DFT results

compound  symmetry  method  volume per atom [A^3/atom]
rhombohedral Sb₃AsS₃  R-3m  rev-vdW-DF2  24.9